First-principles data

compound & space group & system & theory & remark & shortest Ti–O bond length at peak stress among bonds present in the unstrained crystal [angstrom] & maximum Ti–O bond length at peak stress (bonds as defined in the unstrained crystal) [angstrom] \\
\hline
titanium dioxide & P4$_{2}$/mnm, no. 136 & rutile-type structure, in tension along [100], other stresses relaxed & DFT-r2SCAN & past the first instability in r2SCAN & 1.92 & 2.33 \\